First-principles data

F6FeIn (No. 148) was studied in MACE-MPA-0 (machine-learned potential) (remark: not the ground state; without LO-TO splitting), where its ω_max(Γ) equals 616 cm⁻¹. BrIK4O (No. 107) was studied in PBEsol, where its K0 equals 16 GPa. AsCdSbSr2 (No. 36) (+1.5% biaxial strain in the (010) plane, other dimensions held) was studied in HSE06 (remark: without LO-TO splitting), where its ω_max(Γ) equals 159 cm⁻¹. CsIrS2 (No. 160) was studied in PET-OMat-S (machine-learned potential), where its heat of formation equals -0.63 eV atom⁻¹. Within r2SCAN, TiRu2In (Fm-3m) is found to have an electron-phonon coupling constant λ of 0.564 and a 300 K electron mean free path of 3.416 nm. Mg4SnSiO8 (I-4) was studied in MACE-MPA-0 (machine-learned potential), where its elastic stiffness c44 equals 50.03 GPa and its isotropic Poisson ratio (VRH) equals 0.344. Within r2SCAN, GeIr3 (No. 140) is found to have a heat of formation of -0.11 eV atom⁻¹. InLaSb2Te6 (No. 44) was studied in SevenNet-l3i5 (machine-learned potential), where its frequency of the lowest Γ-point optical mode (negative values denote imaginary frequencies) equals -65.50 cm⁻¹.